{"compound": "amorphous HfO2 with 6.7×10¹⁴ OH/cm²", "system": "reaction O-H* + HfCp(NMe2)3 → O-Hf(C5H5)(NMe2)2* + HNMe2 (HfCp(NMe2)3 = (cyclopentadienyl)tris(dimethylamido)hafnium) at a full inhibitor layer of CF3COOH (bound by CF3COOH + OH* → C2O2F3* + H2O; 4.2 per nm²), in-plane cell area 1.19 nm²", "method": "optB88-vdW//r2SCAN+rVV10", "remark": "not checked against measurements; an unconfirmed saddle; one patch of a glass that a learned potential made", "energy of the transition state with respect to the separated reactants [eV]": 0.49, "activation barrier from the adsorbed state [eV]": 1.49, "ΔETS, inhibited minus uninhibited surface, each at its best site [eV]": 2.23}
{"compound": "bond-switching model of amorphous SiO2 at normal density", "system": "reaction Si-O + NH3 → Si-NH2 + H-O of one molecule with one Si-O bond, one bond selected for low E_product, r = 1.64 Å, θ(Si–O–Si) = 143°, nearest neighbors of attacked Si: 4 O, of leaving O: 2 Si", "method": "r2SCAN+rVV10", "remark": "barely checked against measurements; the glass is a bond-switching model; probably about 0.2 eV too low, to judge by coupled cluster on molecules", "transition state energy ETS (referenced to the free gas and pristine glass) [eV]": 0.68, "activation energy relative to the molecule's lowest-energy state next to the bond [eV]": 1.12}
{"compound": "clean cobalt (0001) surface", "system": "reaction [C5H7O2]* + HfCl4 → Cl* + [C5H7O2]HfCl3* at a full inhibitor layer of acetylacetone (enol) (bound by Hacac → C5H7O2* + ½ H2; 2.7 per nm²), in-plane cell area 1.47 nm²", "method": "rev-vdW-DF2//r2SCAN+rVV10", "remark": "not checked against measurements; from a constrained structure, not a true saddle", "energy of the transition state with respect to the separated reactants [eV]": -0.64}
{"compound": "cubic Y2O3", "system": "Ge-on-Y substitution, charge -1, on the Y site with 6 O at 2.28 Å, atom: O with 1 Ge at 2.01 Å and 3 Y at 2.26 to 2.33 Å, 2.0 Å from the defect", "method": "r2SCAN ΔSCF", "remark": "such values missed their lab check", "O 1s binding energy shift with respect to the pristine bulk [eV]": 0.09, "initial-state term of ΔEB(O 1s) (defective minus perfect crystal) [eV]": 0.24, "final-state contribution to the O 1s core-level shift relative to the perfect crystal [eV]": -0.15}
{"compound": "aqueous-phase reaction C6H9NO6 = C6H8NO6⁻ + H⁺", "system": "ligand, in any protonation state: nitrilotriacetate", "method": "ωB97M-V/SMD//B3LYP-D4 with no outer waters and a literature proton hydration energy", "remark": "this method missed its lab check; the method's mean absolute error on like measurements is 3.0 log units", "acid dissociation exponent at 25 °C": 1.1, "standard free energy of reaction (ΔG°_r, 25 °C) [kJ mol⁻¹]": 6.4}
{"compound": "Si0.5Ge0.5(100)-2×1 capped with one H per dimer atom", "system": "etch step (*Ge)2GeH2 + H(g) → (*Ge)GeH3 + *Ge• (H• breaking the Ge-Ge back bond; once the site has reacted with 1 H2), 1.22 nm² slab cell", "method": "HSE06-D3(BJ)//r2SCAN+rVV10", "remark": "not checked against measurements; one random arrangement of the alloy", "ΔE from the separated reactants to the product [eV]": -1.01}
{"compound": "self-trapped holes (a peroxide at charge +2) in amorphous InGaZnO4 of low density (4.75 g/cm³)", "system": "on atoms within a few Å of an O site at the top of the valence band, originally bonded to Zn at 1.85 Å, Zn at 1.91 Å, In at 2.08 Å, Fermi level at the conduction band minimum, against the perfect film", "method": "HSE", "remark": "a learned potential made the glass; not checked against measurements, and a related check on crystals missed; one site in one model; includes a lasting rearrangement of the glass", "E_f (q = +2) [eV]": 4.12}
{"compound": "electron-induced dipolar dissociation of gaseous TaO(NH2)3 into O⁻ and Ta(NH2)3⁺", "method": "PBE0-D3(BJ)//ωB97X-D3(BJ)", "remark": "not checked against measurements", "thermochemical threshold at 0 K [eV]": 12.40}
{"compound": "host-network oxygen near the interface of a-InGaZnO4 covered by a-Al2O3", "system": "3.2 Å into the amorphous Al2O3 from interface 1, total charge +1, reaction: O-H → H on another O, sought towards the channel's middle", "method": "r2SCAN + transition-state theory with a kT/h prefactor", "remark": "one path at one site in one model; the products have a lower arrangement; not checked against measurements", "zero-point-corrected log10 of the reverse reaction rate in s⁻¹ at 125 °C": 5.6, "zero-point-corrected log10 of the reverse reaction rate in s⁻¹ at 400 °C": 8.8}
{"compound": "elementary step *Al(CH3)3 + *WCl5 → *Al(CH3)3Cl + *WCl4 on the W(110) surface", "method": "harmonic transition-state theory on r2SCAN+rVV10//rev-vdW-DF2", "remark": "the same calculation in rev-vdW-DF2 missed its lab check on barriers; a bond is so stretched that an adsorbate may be little more than its pieces; only an estimate, as no saddle converged", "log10(k_rev/s⁻¹) at 300 °C, per site at unit coverages": 2.1}
{"compound": "SiH3F adsorbed on Mo(111)", "method": "rev-vdW-DF2", "remark": "some starts fell apart, so it may be short-lived", "minimum adsorbate–surface Si–Mo distance [Å]": 2.45, "minimum adsorbate–surface H–Mo distance [Å]": 1.88, "F–Si bond length in the adsorbate [Å]": 1.63, "d_max(Si-H) within the adsorbate [Å]": 1.76}
{"compound": "a-Si3N4 (NH2 areal density = 4.3 nm⁻², NH areal density = 4.3 nm⁻²)", "system": "etch step (*N)2(*NH)Si(NH2) + H2O(g) → (*N)(*NH)Si(NH2)(OH) + *NH (H2O breaking the Si-N back bond (to *N)), Si site, reactant r(Si-N) = 1.71, 1.71, 1.81, 1.85 Å, rupture of the 1.85 Å bond, A_cell = 1.16 nm²", "method": "HSE06-D3(BJ)//r2SCAN+rVV10", "remark": "its edge-sharing tetrahedra may be unusually reactive; one patch of a glass that a learned potential made; one site of one small amorphous model; the surface is metastable, as it has a lower form", "computed gap between the highest occupied and lowest unoccupied levels of the thin slab with adsorbed products, including surface states [eV]": 4.69}
{"compound": "O-deficient orthorhombic Pca2_1 Hf0.25Zr0.75O2 with uncompensated vacancies on 4.69% of the O sites", "system": "stress-free, one Zr24Hf8O61 SQS, most favourable unconstrained ferroelectric reversal path identified in a cell of 32 f.u.", "method": "r2SCAN+rVV10", "remark": "not checked against measurements; the saddle didn't fully converge; the saddle is unconfirmed; a path that begins at a vacancy wasn't tried", "barrier height for polarization switching [meV per formula unit]": 47.2}
{"compound": "adsorbate-free Cu(111)", "system": "surface Cu atom (bonded to 9 Cu, and to Al and Cl of the adsorbate; 0.1 Å above the adsorbate-free surface's top heavy atom) beside reacted Al2Cl6 (split into Al2Cl5 (on Cu) and Cl (on Cu)), at a coverage of 1.14/nm²", "method": "PBEsol ΔSCF on r2SCAN+rVV10 geometries", "remark": "its lab check passed, but had no case like this; other products may be lower", "Fermi-referenced Cu 2p3/2 XPS binding energy calibrated to a single measured peak [eV]": 932.73, "binding energy offset of the copper 2p3/2 photoemission peak from the substrate's own peak [eV]": -0.08}
{"compound": "gaseous Ir(CH3O)(cod)", "system": "cod: 1,5-cyclooctadiene", "method": "ωB97X-D3(BJ)", "dipole moment [D]": 1.93}
{"compound": "GeCl4 on am-Al2O3 with a surface OH concentration of 7.2×10¹⁴ cm⁻²", "system": "non-dissociative adsorption, θ = 0.90 nm⁻²", "method": "r2SCAN+rVV10", "remark": "one small patch, and a learned potential made the glass; the surface is metastable, as it has a lower form; a bond of the surface opens", "shortest Ge-O bond length between adsorbate and surface [Å]": 2.00, "largest change in Ge–Cl bond distance upon adsorption [Å]": 0.116}
{"compound": "Ni3AuSi6", "space_group": "R-3m", "system": "r2SCAN structure", "method": "r2SCAN + Boltzmann transport with a constant relaxation time", "remark": "this method missed its lab check on Hall coefficients for a constant mean free path; so anisotropic that a polycrystal's value can lie far from the mean", "ordinary RH (B ∥ a, B → 0, 295 K) [×10⁻¹⁰ m³/C]": 4.26, "normal Hall coefficient at 295 K in a weak magnetic field parallel to c (negative for n-type conduction) [×10⁻¹⁰ m³/C]": 2.85, "low-field ordinary Hall constant at 295 K, averaged over field directions (positive if hole-like) [×10⁻¹⁰ m³/C]": 3.79}
{"compound": "loss of one H atom from adsorbed CH4 to the Rh(211) surface, leaving CH3* and H*", "method": "rev-vdW-DF2", "remark": "this method missed its lab check", "energy barrier for the surface reaction from the adsorbed initial state [eV]": 0.46, "transition-state energy referenced to the vapour-phase reactant [eV]": 0.22}
{"compound": "gaseous Si(NEt2)", "system": "name: (diethylamido)silicon", "method": "PBE0-D3(BJ)//ωB97X-D3(BJ)", "remark": "not checked against measurements", "first vertical ionization energy [eV]": 6.43, "ionization energy (adiabatic) [eV]": 6.12}
{"compound": "InN", "space_group": "P63mc", "system": "I2 stacking fault on (0001), under 2% compressive biaxial strain in the plane, repeated every 52 Å", "method": "TASK on r2SCAN geometries", "remark": "not checked against measurements", "computed band gap reduction [eV]": 0.056, "VBM shift relative to the perfect crystal [eV]": 0.030, "conduction-band-edge shift with respect to the defect-free crystal, ΔE_CBM [eV]": -0.026}
{"compound": "a-In-Zn-O (In:Zn = 2:1) containing an O_i defect", "system": "site whose q = 0 relaxed structure is a peroxide, cation distances 2.08 Å (Zn), 2.18 Å (In) and 2.44 Å (In) for one O, 2.26 and 2.27 Å (both In) for the other, n-type limit with EF at the CBM, ½O2 reservoir", "method": "DD-PBE0", "remark": "a learned potential made the glass; not checked against measurements, and a related check on crystals missed; a single hole may be bound too weakly; one site in one model; includes a lasting rearrangement of the glass", "E_f (q = -1) [eV]": 0.59}
{"compound": "gaseous FeBr(CO)3", "system": "name: bromotricarbonyliron", "method": "binary-encounter-Bethe (BEB) theory on Hartree-Fock orbitals with an ωB97M-V threshold", "remark": "not checked against measurements; Hartree-Fock's electronic state may differ from DFT's; a ground state's spin is unsure", "total ionisation cross section σ_ion for 10 eV electrons [Å²]": 0.124, "total ionisation cross section σ_ion for 12 eV electrons [Å²]": 0.599, "total ionisation cross section σ_ion for 15 eV electrons [Å²]": 1.89, "total ionisation cross section σ_ion for 20 eV electrons [Å²]": 4.08, "total ionisation cross section σ_ion for 30 eV electrons [Å²]": 8.28, "total ionisation cross section σ_ion for 50 eV electrons [Å²]": 12.2}
{"compound": "glassy Ga2O3", "system": "72 Ga atoms, pristine, quenched model 1", "method": "HSE06 on r2SCAN geometries", "remark": "such values missed their lab check; a learned potential made the glass", "all-site mean magnitude of C_Q (eQV_zz/h) for ⁷¹Ga [MHz]": 16.6, "site-averaged magnitude of the ⁷¹Ga NMR quadrupolar coupling C_Q (33 sites with 4 O in the first coordination shell) [MHz]": 17.4, "site-averaged magnitude of the ⁷¹Ga NMR quadrupolar coupling C_Q (34 sites with 5 O in the first coordination shell) [MHz]": 16.2, "site-averaged magnitude of the ⁷¹Ga NMR quadrupolar coupling C_Q (5 sites with 6 O in the first coordination shell) [MHz]": 14.8}
{"compound": "the reaction 3 Al(C2H5)3(g) + IrF6(g) → IrAl(s) + 2 AlF3(g) + 9 C2H4(g) + 9/2 H2(g)", "method": "CCSD(T) with measured sublimation enthalpies and rev-vdW-DF2's formation energy of the solid", "ΔrH(298 K) [eV]": -10.77}